Simulation summary

Within r²SCAN+rVV10, Ga5AlP6 (P3m1, trigonal) is found to have a calculated min. direct gap of 2.119 eV.